Simulation summary

Formula  Space group  Method  min. optical phonon freq. at Γ (imag. as negative) [cm-1]
Zn2AgZr  #225  PET-OMat-S (machine-learned potential)  117.6
TlCu3S6  #65  MACE-MPA-0 (machine-learned potential)  47.50
ordered Ba0.25Ca0.75S  #123  PBEsol  59.60
C7H7ClO4  #2  rVV10  40.06
TaCu3S3Te  #160  MACE-MPA-0 (machine-learned potential)  71.23
TiTaNiSi3  Amm2  MACE-MPA-0 (machine-learned potential)  104.7
ordered W0.75Mo0.25O3  #107  PET-MAD-S 1.6 (machine-learned potential)  -168.0
Sb2S2Se  #166  PET-OMat-S+D3(BJ) (machine-learned potential)  55.37